transition-state theory on ωB97M-V//r²SCAN+rVV10 gives the reaction [C4H10O3P]* + Ru(tmm)(CO)3 → [C4H10O3P]Ru(tmm)(CO)2* + CO (Ru(tmm)(CO)3 = tricarbonyl(trimethylenemethane)ruthenium) at a full inhibitor layer of butylphosphonic acid (bound by BuPO3H2 + OH* → PC4H10O3* + H2O; 0.7 per nm²) on methylated amorphous SiO2 (a model of SiOCH), with 2.8 Si-CH3 and 1.4 OH per nm² (1.45 nm² cell, gas at 10 Pa) (remark: not checked against measurements; an unconfirmed saddle; one patch of a glass that a learned potential made; the slab may have a lower form; with estimated vibrations) a log10 of the surface reaction rate constant relative to the adsorbed state, k in s⁻¹, T = 250 °C of -5.1.